Calculated properties

Crystal  Symmetry  System  Theory  Remark  Result
Ir(111), with a quarter layer of O in fcc hollows (2×2)  -  O atom (in C3CoNO4; bonded to C; O-C 1.13 Å) of reacted Co(CO)3(NO) (split into C2CoNO3 (on Ir) and CO (on Ir and O)), coverage 0.98 per nm²  r2SCAN on r2SCAN+rVV10 geometries  other products may be lower  ground-state partial charge on O from Bader analysis -1.09 e
F-terminated amorphous Al2O3 (7.2 F nm⁻²)  -  surface O atom (bonded to 3 Al; 3.7 Å below the adsorbate-free surface's top heavy atom) beside intact adsorbed AlMe2(OiPr), surface coverage 0.90 nm⁻²  r2SCAN on r2SCAN+rVV10 geometries  one small patch, and a learned potential made the glass; the surface is metastable, as it has a lower form; a bond of the surface opens  ground-state partial charge on O from Bader analysis -1.66 e; final-state Bader charge of O, including the core-hole charge -0.95 e
(0001) face of hexagonal-phase La2O3 after hydroxylation, with OH at an areal density of 10.0 nm⁻²  -  surface O atom (bonded to H and 2 La; 0.1 Å above the adsorbate-free surface's top heavy atom) beside the adsorbed product of the step O-Zr(NEtMe)3* + H2O → O-Zr(NEtMe)2(OH)* + HNEtMe (earlier: Zr(NEtMe)4 binds at O-H and loses NEtMe as HNEtMe), surface coverage 0.83 nm⁻²  r2SCAN on r2SCAN+rVV10 geometries  one of several forms of this termination; the surface is metastable, as it has a lower form; the product may have lower forms; a little less sure, as it converged slowly  final-state Bader charge of O, including the core-hole charge -0.85 e
(111)-oriented TiN with one NH on every N site of the next growth layer  -  O atom (in H2O, which has no bond to the surface; bonded to 2 H; accepting an H bond from N, donating an H bond to O) of reacted H2O2 (split into O (on Ti) and H2O (with no bond to the surface)), surface coverage 1.08 nm⁻²  r2SCAN on r2SCAN+rVV10 geometries  an idealized termination; other products may be lower  ground-state partial charge on O from Bader analysis -1.32 e
zircon (ZrSiO4)  -  O-site F paired with a vacancy on the Si sublattice (F_O–V_Si), charge -3, atom: O with 2 Zr at 1.93 to 1.99 Å, 1.8 Å from the defect  r2SCAN  -  ground-state q_Bader(O) -1.15 e; change in O Bader charge relative to the perfect crystal 0.33 e
hydroxyl-terminated beta-Ga2O3 (010) surface carrying 5.8 OH/nm² at terminal sites and 5.8 OH/nm² at bridging sites  -  surface O atom (bonded to Ga, and to W of the adsorbate; 0.3 Å below the adsorbate-free surface's top heavy atom) beside the adsorbed product of the step O-H* + WF6 → O-WF5* + HF, surface coverage 0.73 nm⁻²  r2SCAN on r2SCAN+rVV10 geometries  the product may have lower forms  ground-state partial charge on O from Bader analysis -1.03 e; final-state Bader charge of O, including the core-hole charge -0.66 e
hydroxylated m-ZrO2(-111) at a bridging OH coverage of 4.5 nm⁻²  -  surface O atom (bonded to Zr, and to Hf of the adsorbate; 0.6 Å above the adsorbate-free surface's top heavy atom) beside the adsorbed product of the step O-H* + O-Hf(NEtMe)3* → (O)2Hf(NEtMe)2* + HNEtMe (earlier: Hf(NEtMe)4 binds at O-H and loses NEtMe as HNEtMe), surface coverage 0.75 nm⁻²  r2SCAN on r2SCAN+rVV10 geometries  the product may have lower forms  ground-state partial charge on O from Bader analysis -1.23 e; final-state Bader charge of O, including the core-hole charge -0.74 e
clean Co(0001)  -  O atom (bonded to C, and to Co of the surface; one of 2 alike) of intact adsorbed CoCp(CO)2, surface coverage 1.19 nm⁻²  r2SCAN on r2SCAN+rVV10 geometries  -  ground-state partial charge on O from Bader analysis -1.15 e; final-state Bader charge of O, including the core-hole charge -0.77 e; change in adsorbate Bader electron population from the ground state to the core-hole state (overestimates electron transfer) 0.86
α-cristobalite SiO2(101) with 4.9 Q³ silanols/nm²  -  surface O atom (bonded to Si, and to Ge of the adsorbate; 0.1 Å above the adsorbate-free surface's top heavy atom) beside the adsorbed product of the step O-Ge(OEt)3* + Sb(SiMe3)3 → O-Ge(OEt)2(Sb(SiMe3)2)* + SiMe3(OEt) (earlier: Ge(OEt)4 binds at O-H and loses OEt as EtOH), surface coverage 0.61 nm⁻²  r2SCAN on r2SCAN+rVV10 geometries  the product may have lower forms  ground-state partial charge on O from Bader analysis -1.46 e
bare, unpassivated (110) In0.5Ga0.5As  -  O atom (bonded to As and 2 Ga of the surface) of reacted O3 (split into O2 (on As and Ga) and O (on As and Ga)), surface coverage 0.69 nm⁻²  r2SCAN on r2SCAN+rVV10 geometries  the alloy is an ordered stand-in; other products may be lower  ground-state partial charge on O from Bader analysis -1.23 e; final-state Bader charge of O, including the core-hole charge -0.79 e; change in adsorbate Bader electron population from the ground state to the core-hole state (overestimates electron transfer) 0.51
ZrC  Fm-3m  O trapped at a vacancy of C, O next to 6 Zr  r2SCAN  -  partial charge on oxygen from Bader analysis -1.46 e; O Bader volume 12.3 Å³
hydroxylated wurtzite ZnO(0001), with 5.6 bridging OH per nm²  -  surface O atom (bonded to H and Zn, and to Al of the adsorbate; 0.6 Å above the adsorbate-free surface's top heavy atom; one of 2 alike) beside intact adsorbed AlCl3, coverage 0.92 per nm²  r2SCAN on r2SCAN+rVV10 geometries  the slab has an unscreened polarization field; partly dissociated, with a bond stretched by over 18%; at best metastable, as a reacted form is lower; a bond of the surface opens  ground-state partial charge on O from Bader analysis -1.44 e; final-state Bader charge of O, including the core-hole charge -0.90 e